r2SCAN+rVV10 predicts that tetragonal MnPd6Bi in P4/mmm (remark: the magnetic order is undecided) has a largest atomic moment of 4.22 μB, a magnetisation of 0.45 T, a size of the spin polarisation at Fermi level of 18 % and a lead of parallel spins over the best other order of 3 meV per magnetic atom.

r2SCAN predicts that the (20-1) surface of Y8Sc18VN27 in C2/m has a surface energy of 1.65 J/m².

r2SCAN+rVV10 gives tetragonal In2GaAs3 in I-4m2 a density of 5.54 g/cm³, an energy above competing phases of 21 meV/atom and a cohesive energy of 3.28 eV/atom.

r2SCAN+rVV10 gives monoclinic ordered ZnGe0.5Si0.5N2 in P21 a density of 5.55 g/cm³, an energy above competing phases of 6 meV/atom and a cohesive energy of 4.62 eV/atom.